cubic InP(100) with a cubic PbSe(100) overlayer, lattice match 2 by r2SCAN+rVV10 with HSE06 band edges -> Ev(film) - Ev(substrate) 0.540 eV, Ec(film) - Ec(substrate) -0.531 eV
CF/BiClTe van der Waals heterostructure by HSE06 with r2SCAN's spin-orbit shift -> calculated band gap Eg of the bottom layer 1.54 eV, calculated band gap Eg of the top layer 4.91 eV
W0.25Mo0.75S2/HfSSe van der Waals heterostructure by r2SCAN+rVV10 with HSE06 band edges (remark: this method failed a lab check: barrier for holes) -> Ev(bottom layer) - Ev(top layer) -0.0361 eV
hexagonal HfB2(10-11)/monoclinic Bi2Se3O10(110) by r2SCAN+rVV10 (remark: this method failed a lab check: work of separation) -> work per unit area to separate the interface into two free surfaces 2.15 J/m^2
Fm-3m Th(111) on R-3m RbPrSe2(10-14) by r2SCAN+rVV10 -> shortest distance across the interface 3.04 angstrom, interface dipole potential 0.851 eV
ThCo2As2 [P4/nmm, No. 129] by r²SCAN -> calculated Eg 0.00 eV
orthorhombic BaTiO3(010) with a cubic CdTe(110) overlayer by r2SCAN+rVV10 with HSE06 band edges -> Ev(film) - Ev(substrate) 2.03 eV, Ec(film) - Ec(substrate) -0.192 eV
film of cubic Pt(110) on cubic HfO2(110), lattice match 4 by r2SCAN+rVV10 with HSE06 band edges (remark: this method failed a lab check: a barrier's change between two metals on one substrate) -> electron Schottky barrier 2.65 eV, hole Schottky barrier 2.78 eV [lab value: Pt on HfO2: Schottky barrier for electrons = 3.3 eV (film, from band gap minus valence band offset, XPS), Schottky barrier for holes = 2.8 eV (film, valence band top relative to Pt Fermi level, XPS)]
La0.5Y0.5ScO3/PbSnO3 on BaTiO3(001) by a dielectric-dependent hybrid + SOC -> Ev(first layer) - Ev(second layer) -0.394 eV, calculated band gap Eg of the first layer 6.32 eV, calculated band gap Eg of the second layer 3.18 eV
Mo2C(110) with a TiN(001) overlayer by r2SCAN+rVV10 -> reversible work per unit area to separate the interface into two free surfaces 2.87 J/m^2, effective work of adhesion min(W_sep, 2γ_metal) 2.87 J/m^2, angle of contact 52.5 deg, vertical distance across the interface 1.88 angstrom
cubic ZnSe(110) with an orthorhombic Al2TiO5(010) overlayer by r2SCAN+rVV10 with HSE06 band edges -> Ev(film) - Ev(substrate) -2.70 eV, Ec(film) - Ec(substrate) -0.320 eV
film of cubic Pt(111) on 4H SiC(11-20) by r2SCAN+rVV10 with HSE06 band edges (remark: this method failed a lab check: a barrier's change between two metals on one substrate) -> electron Schottky barrier 2.07 eV, hole Schottky barrier 1.07 eV
cubic YPd3(100)/tetragonal TiSb2(110) by r2SCAN+rVV10 -> work per unit area to separate the interface into two free surfaces 2.87 J/m^2, shortest distance across the interface 2.48 angstrom, work function difference (film minus the substrate) 0.0735 eV
cubic Pd(111)/rhombohedral MgB9N(0001) by r2SCAN+rVV10 -> shortest distance across the interface 2.20 angstrom, interface dipole potential 1.04 eV
MoTeS on WSi2N4 by HSE06 with r2SCAN's spin-orbit shift -> calculated band gap Eg of the bottom layer 2.73 eV, calculated band gap Eg of the top layer 1.49 eV
film of trigonal Sc2C(01-11) on orthorhombic YScO3(100) by r2SCAN+rVV10 with HSE06 band edges (remark: this method failed a lab check: a barrier's change between two metals on one substrate) -> electron Schottky barrier 1.96 eV, hole Schottky barrier 4.34 eV
film of cubic Li(111) on rhombohedral Ga2O3(0001) by r2SCAN+rVV10 with HSE06 band edges (remark: this method failed a lab check: a barrier's change between two metals on one substrate) -> electron Schottky barrier 0.321 eV, hole Schottky barrier 4.31 eV
rhombohedral Bi2Te3(0001)/orthorhombic Cs2S3(110) by r2SCAN+rVV10 -> work per unit area to separate the interface into two free surfaces 0.212 J/m^2, shortest distance across the interface 3.49 angstrom, interface dipole potential 1.45 eV
cubic Si(110) with a cubic MgS(100) overlayer, lattice match 2 by r2SCAN+rVV10 with HSE06 band edges -> Ev(film) - Ev(substrate) -2.54 eV, Ec(film) - Ec(substrate) 0.183 eV
orthorhombic HfTe5(010)/hexagonal LiPd(10-10) by r2SCAN+rVV10 -> shortest distance across the interface 2.58 angstrom, work function difference (film minus the substrate) 0.168 eV
LaOCl(001) with an Al3Sc(111) overlayer by r2SCAN+rVV10 -> vertical distance across the interface 2.88 angstrom
tetragonal Ta2Ni(110)/hexagonal Na3P(10-10) by r2SCAN+rVV10 (remark: this method failed a lab check: work of separation) -> work per unit area to separate the interface into two free surfaces 1.86 J/m^2
La5Si3 on SiGe(001) by r²SCAN -> γ_int -0.188 J/m^2
orthorhombic FeP2(010)/SiO2(101) (P41212) by r2SCAN+rVV10 -> shortest distance across the interface 1.64 angstrom
Pm-3m LaZn(110) on P63mc GaN(11-20) by r2SCAN+rVV10 with HSE06 band edges (remark: this method failed a lab check: a barrier's change between two metals on one substrate) -> electron Schottky barrier 0.975 eV, hole Schottky barrier 2.22 eV
rhombohedral NdAlO3(11-20)/tetragonal CuGaS2(110) by r2SCAN+rVV10 -> work per unit area to separate the interface into two free surfaces 0.724 J/m^2, shortest distance across the interface 1.94 angstrom, interface dipole potential -1.10 eV
P-3m1 Co2AlSi2(01-11) on P4/mmm FePd(001) by r2SCAN+rVV10 -> work per unit area to separate the interface into two free surfaces 4.40 J/m^2, shortest distance across the interface 2.35 angstrom, work function difference (film minus the substrate) 0.240 eV
P4/nmm BiOI(001) on Pmc21 AlInN2(100) [wurtzite (11-20)] by r2SCAN+rVV10 -> work per unit area to separate the interface into two free surfaces 0.448 J/m^2, shortest distance across the interface 3.01 angstrom, interface dipole potential -1.08 eV
Li2Tl [Cmcm] by r²SCAN -> shear modulus of elasticity 19 GPa, Young's modulus of elasticity 47 GPa
In2AlN3 [Cmc21] by r2SCAN+rVV10 -> mass density 6.12 g cm⁻³, energy above the convex hull of competing phases 8 meV atom⁻¹, E_coh 4.56 eV per atom
tetragonal SrO2(001)/cubic C(100), lattice match 2 by r2SCAN+rVV10 -> shortest distance across the interface 1.22 angstrom, interface dipole potential 0.813 eV
C2/m CoGe(001) on P-4m2 InGaSb2(112) [zincblende (110)] by r2SCAN+rVV10 with HSE06 band edges (remark: this method failed a lab check: a barrier's change between two metals on one substrate) -> electron Schottky barrier 0.317 eV, hole Schottky barrier -0.204 eV